First-principles data

## transition state of the gas-phase ligand metathesis of PtH(CH$_3$)(CO)$_2$ with BH$_3$ yielding PtH$_2$(CO)$_2$ and BH$_2$CH$_3$, S = 0 pathway
ωB97X-D3(BJ) results
r_Pt–C (breaking bond): 2.17 Å
Pt-C Mayer bond order (breaking bond): 0.69
r_B–H (breaking bond): 1.24 Å
B-H Mayer bond order (breaking bond): 0.88
d(Pt–H) of the forming bond: 2.14 Å
Mayer bond order of the developing platinum–hydrogen bond: 0.06

## gas-phase formation of Pt(NH$_2$NH)(CH$_3$)(CO)$_2$ and CH$_4$ from Pt(CH$_3$)$_2$(CO)$_2$ and N$_2$H$_4$ by protonolysis
ωB97X-D3(BJ) results
distance between the Pt and C atoms of the reacting bond in the first reactant: 2.09 Å
Pt-C Mayer BO (reacting bond, reactant 1): 0.88
Hirshfeld charge q_Pt in reactant 1: 0.27 e
reacting H-N bond distance in reactant 2: 1.02 Å
MBO(H–N) for the reacting bond in the second reactant: 0.99